First-principles data

slab model of the tetragonal HfO2 (101) surface (P42/nmc, free-standing, 6 cation layers), indexed on a 3.6 × 3.6 × 5.2 Å cell, bare, doped with 2 N for O and 1 O vacancy per 45 Å² cell, dopants in the outermost cation layer; LDA on r2SCAN+rVV10 geometries (remark: the same calculation in r2SCAN+rVV10 missed its lab check; the doped film is only metastable; the doped film is only metastable with the dopants in the middle); segregation energy relative to dopants at the film center (negative when segregation is favored) -0.273 eV per N